Calculated properties

Task: estimate the CHGNet 0.3.0 (machine-learned potential) result for rhombohedral hafnium titanate (R-3m, No. 166).
Answer: atomic volume 10.2 Å³ per atom